NdIr2PtB2 (space group Cmmm) was studied in r2SCAN+rVV10, where its volumetric mass density equals 14.90 g cm⁻³, its signed distance to the hull of all other phases (positive above) equals 86 meV per atom and its density of states at the Fermi level equals 0.28 per eV per atom.